Calculated properties

Within rev-vdW-DF2//r2SCAN+rVV10, the reaction Hf* + F* + HBr(g) → HfBr* + HF(g) at the added Hf atom (originally bonded to 6 F) on (100) surface of HfF₄ with one extra HfF₄ unit (A = 1.52 nm² per surface cell) (remark: not checked against measurements) is found to have a reaction energy of the ligand's uptake of 0.30 eV.
The reaction Ni* + TMEDA(g) → Ni(TMEDA)* (TMEDA = tetramethylethylenediamine) at a top Ni atom (originally bonded to 5 Cl) on NiCl₂(10-14) (A = 1.44 nm² per surface cell) was studied in r2SCAN+rVV10 (remark: not checked against measurements), where its reaction energy of the ligand's uptake equals -1.88 eV.
The reaction Hf(PMe3)* + PMe3(g) → Hf(PMe3)2* at the added Hf atom (originally bonded to 6 F) on (100) surface of HfF₄ with one extra HfF₄ unit (A = 1.52 nm² per surface cell) was studied in RPBE//r2SCAN+rVV10 (remark: not checked against measurements; a state may be metastable), where its reaction energy of the ligand's uptake equals -0.43 eV.
The reaction Al(NMe2)2* + F* + HNMe2(g) → Al(NMe2)3* + HF(g) at a top Al atom (originally bonded to 3 O and 3 F) on fluorinated α-Al₂O₃ (0001) surface with an F coverage of 15.3 nm⁻² (A = 1.37 nm² per surface cell) was studied in RPBE//r2SCAN+rVV10 (remark: not checked against measurements; a state may be metastable; the last uptake includes an O atom's return to its site), where its reaction energy of the ligand's uptake equals 2.21 eV.